compound & system & functional & remark & result \\
\hline
CsCl-type NdZn (100)/monoclinic NbSb$_{2}$ (20$\bar{1}$) junction & - & r2SCAN+rVV10 & - & interfacial work of separation 2.50 J/m²; shortest interfacial contact distance 3.09 Å; Φ(film) − Φ(substrate) -1.77 eV \\
chalcopyrite MgGeAs$_{2}$ (001)/rhombohedral Ba$_{2}$BiSbO$_{6}$ (01$\bar{1}$2) junction & - & r2SCAN+rVV10 & - & shortest interfacial contact distance 1.88 Å \\
La$_{4}$Rh$_{3}$/GaAs (001) & - & r2SCAN & - & interfacial energy γ -1.21 J/m² \\
Lu$_{5}$Si$_{3}$/Ge (001) & - & r2SCAN & - & interfacial energy γ 0.13 J/m² \\
orthorhombic V$_{2}$B$_{3}$ (010) on hexagonal CdSe (10$\bar{1}$0) & - & r2SCAN+rVV10 with HSE06 band edges & this method failed a lab check: a barrier's change between two metals on one substrate & n-type barrier height -0.16 eV; p-type barrier height 1.62 eV \\
vertical ZrSe$_{2}$/MoSeTe heterostructure of monolayers & - & HSE06 with r2SCAN's spin-orbit shift & unreliable, as it has next to no gap & computed band gap E$_{g}$ of the bottom layer 1.592 eV; computed band gap E$_{g}$ of the top layer 1.075 eV \\
MoTe2 on PtSeTe & - & HSE06 with r2SCAN's spin-orbit shift & - & computed band gap E$_{g}$ of the bottom layer 1.131 eV; computed band gap E$_{g}$ of the top layer 1.367 eV \\
CoSi on Si(001), with segregated Al & - & r2SCAN & - & interfacial energy γ 1.48 J/m² \\
hexagonal BN (0001)/cubic SiGe (110) interface & - & r2SCAN+rVV10 with HSE06 band edges & - & VBM of the film relative to the substrate -2.23 eV; CBM of the film relative to the substrate 2.28 eV \\
Os(0001) on HfGeO4(001) (scheelite structure) & - & r2SCAN+rVV10 & - & interface spacing 1.93 Å \\
rhombohedral Sb (0001) on cubic LaAlO$_{3}$ (110) & - & r2SCAN+rVV10 with HSE06 band edges & this method failed a lab check: a barrier's change between two metals on one substrate & n-type barrier height 1.68 eV; p-type barrier height 3.19 eV \\
amorphous SiO2/largely crystalline HfO2 with an oxide layer of 75% Ga and 25% Y & - & r2SCAN & a learned potential made the glass & threshold voltage shift -0.030 V; increase in stack thickness 2.205 Å; formation energy per cation from the crystalline oxide 0.161 eV \\
LaSi2 on AlN(000-1) & - & r2SCAN & - & interfacial energy γ 1.60 J/m² \\
ZrC/Ge (110) & - & r2SCAN with HSE06 band edges & this method failed its lab check & n-type barrier height 0.49 eV; p-type barrier height 0.16 eV \\
P63/mmc PtSb(10-10) on R3m Sb2TeSe2(0001) & - & r2SCAN+rVV10 & this method failed a lab check: work of separation & interfacial work of separation 0.35 J/m² \\
Al0.3125Ga0.6875As/In0.0625Al0.9375As on GaAs(001) & - & HSE06 + SOC & - & CBM of the second layer relative to the first layer -0.124 eV; VBM of the first layer relative to the second layer 0.329 eV; computed band gap E$_{g}$ of the first layer 1.718 eV; computed band gap E$_{g}$ of the second layer 1.923 eV \\
cubic YSe (100)/cubic ZnS (110) junction & - & r2SCAN+rVV10 & - & shortest interfacial contact distance 2.64 Å; dipole potential step across the interface -1.62 eV \\
Al$_{0.9375}$Ga$_{0.0625}$As$_{0.8125}$P$_{0.1875}$–In$_{0.0625}$Al$_{0.5}$Ga$_{0.4375}$As heterointerface grown on GaAs(001) & - & HSE06 + SOC & - & CBM of the second layer relative to the first layer 0.301 eV; VBM of the first layer relative to the second layer -0.356 eV; computed band gap E$_{g}$ of the first layer 1.956 eV; computed band gap E$_{g}$ of the second layer 1.901 eV \\
rhombohedral LaAlO$_{3}$ (0001)/hexagonal MoS$_{2}$ (0001) interface & - & r2SCAN+rVV10 with HSE06 band edges & - & VBM of the film relative to the substrate -1.59 eV; CBM of the film relative to the substrate 2.21 eV \\
a-ZrO$_{2}$–largely disordered Hf$_{3}$Rh interface, interfacial oxygen 7 nm⁻² & - & r2SCAN & a learned potential made the glass & work function Φ of the detached electrode 4.091 eV \\
RhIn/In$_{2}$AsP (001) & - & r2SCAN with HSE06 band edges & this method failed its lab check & n-type barrier height -0.12 eV; p-type barrier height 0.87 eV \\
tetragonal MoSi$_{2}$ (001)/hexagonal AuSn (10$\bar{1}$1) junction & - & r2SCAN+rVV10 & - & interfacial work of separation 2.21 J/m²; shortest interfacial contact distance 2.59 Å; Φ(film) − Φ(substrate) 0.00 eV \\
CaO (110)/Pb (111) interface & - & r2SCAN+rVV10 & this method failed a lab check: a work of adhesion's change between two substrates & interfacial work of separation 0.90 J/m²; work of adhesion W$_{ad}$ (at most 2γ_metal) 0.90 J/m²; contact angle 22 degrees \\
CdSe0.25Te0.75/Hg0.5625Mg0.4375Te on CdSe0.25Te0.75(001) & - & HSE06 + SOC & - & CBM of the second layer relative to the first layer -0.045 eV; VBM of the first layer relative to the second layer -0.119 eV; computed band gap E$_{g}$ of the first layer 1.148 eV; computed band gap E$_{g}$ of the second layer 0.983 eV \\
ilmenite-type CaSnO$_{3}$ (01$\bar{1}$2)/cubic SrO (100) interface & - & r2SCAN+rVV10 with HSE06 band edges & - & VBM of the film relative to the substrate -1.03 eV; CBM of the film relative to the substrate -1.00 eV \\
GaSb–In$_{0.3125}$Ga$_{0.6875}$As$_{0.3125}$Sb$_{0.6875}$ heterointerface grown on GaSb(001) & - & HSE06 + SOC & - & VBM of the first layer relative to the second layer 0.099 eV; computed band gap E$_{g}$ of the first layer 0.589 eV \\
monoclinic Ni$_{3}$Sn$_{4}$ (100)/orthorhombic Ta$_{3}$N$_{5}$ (001) junction & - & r2SCAN+rVV10 & - & shortest interfacial contact distance 1.97 Å; dipole potential step across the interface 0.68 eV \\
I41/amd YSi2(001) on P63/mmc CuScO2(11-20) & - & r2SCAN+rVV10 with HSE06 band edges & this method failed a lab check: a barrier's change between two metals on one substrate & n-type barrier height 1.32 eV; p-type barrier height 2.33 eV \\
YF$_{3}$ (001)/Sb (0001) interface & - & r2SCAN+rVV10 & - & interface spacing 2.49 Å \\
Pt$_{7}$Cu/AlN (0001) & - & r2SCAN & - & interfacial energy γ 1.55 J/m² \\
Y in place of Ti at the interface of C49-TiSi2(131) on Si(111) & 1.3×10¹⁴ per cm² & HSE06 & an idealized interface; the same calculation in r2SCAN failed its lab check & interface segregation energy relative to bulk C49-TiSi$_{2}$ -1.61 eV; Δφ$_{Bn}$, doped minus clean interface -0.12 eV \\
K on AlSb(110) & - & r2SCAN & - & interfacial energy γ -0.57 J/m² \\